First-principles data

## Mo<sub>2</sub>TaW [P2/m, #10], (001) in-plane biaxial strain of -2%
GGA-PBE results
longest distance from W to its first shell of neighbours: 2.829 Å
strain normal to the (001) plane: 2.040 %

## GeMoSi<sub>3</sub>W [Amm2, #38], -0.75% uniaxial deformation along [001]
GGA-PBE results
longest distance from W to its first shell of neighbours: 2.701 Å
mean transverse strain: 0.132 %

## WMoO6 [Pmm2]
GGA-PBE results
longest distance from W to its first shell of neighbours: 1.912 Å

## VW<sub>2</sub> [Fmmm, #69]
GGA-PBEsol results
longest distance from W to its first shell of neighbours: 3.153 Å

## O<sub>5</sub>TiW [Pmn2<sub>1</sub>, #31], (010) in-plane biaxial strain of -1%
GGA-PBEsol results
longest distance from W to its first shell of neighbours: 2.133 Å
strain normal to the (010) plane: 0.719 %

## N<sub>2</sub>TiVW<sub>2</sub> [C222<sub>1</sub>, #20], (001) in-plane biaxial strain of -1%
r²SCAN results
longest distance from W to its first shell of neighbours: 2.134 Å
strain normal to the (001) plane: 0.679 %

## Mo<sub>2</sub>Te<sub>8</sub>TiW [Pmm2, #25], (010) in-plane biaxial strain of -1.5%
rev-vdW-DF2 results
longest distance from W to its first shell of neighbours: 2.744 Å
strain normal to the (010) plane: 1.310 %

## O<sub>4</sub>VW [P2<sub>1</sub>/c, #14], (010) in-plane biaxial strain of +1.6%
GGA-PBE results
longest distance from W to its first shell of neighbours: 1.994 Å
strain normal to the (010) plane: -1.904 %

## W4S3Te5 [Pm], +2% uniaxial strain along [010]
r²SCAN+D3(BJ) results
longest distance from W to its first shell of neighbours: 2.845 Å
mean transverse strain: -0.564 %

## W6Mo [Fmmm], +2% biaxial strain in the (010) plane
GGA-PBEsol results
longest distance from W to its first shell of neighbours: 2.790 Å
strain normal to the (010) plane: -1.697 %

## Ti2WMoSi4 [Pmm2], -3% biaxial strain in the (001) plane
GGA-PBEsol results
longest distance from W to its first shell of neighbours: 2.958 Å
strain normal to the (001) plane: 4.498 %

## WMoS3Se [Cm], -1% biaxial strain in the (100) plane
PBE+D3(BJ) results
longest distance from W to its first shell of neighbours: 2.522 Å
strain normal to the (100) plane: 0.355 %

## silver indium tungstate [P2/c, #13], (001) in-plane biaxial strain of -2.4%
r²SCAN results
longest distance from W to its first shell of neighbours: 2.188 Å
strain normal to the (001) plane: 1.959 %

## HfO<sub>8</sub>TiW<sub>2</sub> [Pm, #6], -3% uniaxial deformation along [010]
GGA-PBEsol results
longest distance from W to its first shell of neighbours: 2.069 Å
mean transverse strain: 0.918 %

## WMo3 [Cmmm], -4.5% uniaxial strain along [010]
GGA-PBEsol results
longest distance from W to its first shell of neighbours: 2.766 Å
mean transverse strain: 1.547 %

## tungsten dichloride dioxide [Pmc2<sub>1</sub>, #26], -1% uniaxial deformation along [100]
rev-vdW-DF2 results
longest distance from W to its first shell of neighbours: 1.798 Å
mean transverse strain: 0.028 %

## WTiO4 [Cmmm], -1% biaxial strain in the (010) plane
GGA-PBE results
longest distance from W to its first shell of neighbours: 2.034 Å
strain normal to the (010) plane: 0.433 %

## TaWN2 [Pmm2]
GGA-PBE results
longest distance from W to its first shell of neighbours: 2.218 Å

## Sr2ZnWO6 [P21/c], +0.75% uniaxial strain along [010]
GGA-PBEsol results
longest distance from W to its first shell of neighbours: 1.929 Å
mean transverse strain: -0.224 %

## TiW<sub>4</sub> [Fmmm, #69], (001) in-plane biaxial strain of -0.8%
GGA-PBEsol results
longest distance from W to its first shell of neighbours: 2.741 Å
strain normal to the (001) plane: 0.657 %

## W2C [Pbcn], +2.4% uniaxial strain along [001]
GGA-PBEsol results
longest distance from W to its first shell of neighbours: 2.120 Å
mean transverse strain: -0.675 %

## MoW [Pmmm, #47], (100) in-plane biaxial strain of -3%
GGA-PBEsol results
longest distance from W to its first shell of neighbours: 2.694 Å
strain normal to the (100) plane: 2.420 %

## Ti<sub>2</sub>W<sub>5</sub> [Fmmm, #69], +1.5% uniaxial deformation along [001]
GGA-PBEsol results
longest distance from W to its first shell of neighbours: 2.764 Å
mean transverse strain: -0.425 %

## Mo<sub>2</sub>S<sub>3</sub>Te<sub>5</sub>W<sub>2</sub> [Pm, #6], +1.5% uniaxial deformation along [100]
r²SCAN+D3(BJ) results
longest distance from W to its first shell of neighbours: 2.738 Å
mean transverse strain: -0.298 %

## Cr<sub>3</sub>O<sub>12</sub>W [Pm, #6], (001) in-plane biaxial strain of +3%
rVV10 results
longest distance from W to its first shell of neighbours: 1.942 Å
strain normal to the (001) plane: -4.085 %

## MoSi<sub>8</sub>W<sub>3</sub> [C2/m, #12], 2 GPa
GGA-PBEsol results
longest distance from W to its first shell of neighbours: 2.614 Å
change in volume: -0.854 %

## α-tungsten diphosphide, -1.2% uniaxial deformation along [001]
r²SCAN results
longest distance from W to its first shell of neighbours: 3.203 Å
mean transverse strain: 0.394 %

## MoReS<sub>8</sub>W<sub>2</sub> [Imm2, #44], -1.2% uniaxial deformation along [100]
PBE+D3(BJ) results
longest distance from W to its first shell of neighbours: 2.413 Å
mean transverse strain: 0.266 %

## Mo<sub>3</sub>Te<sub>8</sub>W [Imm2, #44], +2.4% uniaxial deformation along [001]
rev-vdW-DF2 results
longest distance from W to its first shell of neighbours: 2.750 Å
mean transverse strain: -0.487 %

## MoSe<sub>8</sub>W<sub>3</sub> [Imm2, #44], (010) in-plane biaxial strain of +1.6%
PBE+D3(BJ) results
longest distance from W to its first shell of neighbours: 2.546 Å
strain normal to the (010) plane: -0.608 %

## NbReS<sub>8</sub>W<sub>2</sub> [Pmm2, #25], (010) in-plane biaxial strain of -1.6%
r²SCAN+D3(BJ) results
longest distance from W to its first shell of neighbours: 2.410 Å
strain normal to the (010) plane: 0.253 %

## HfO<sub>5</sub>W [Pmn2<sub>1</sub>, #31], -1.5% uniaxial deformation along [100]
GGA-PBEsol results
longest distance from W to its first shell of neighbours: 2.127 Å
mean transverse strain: 0.427 %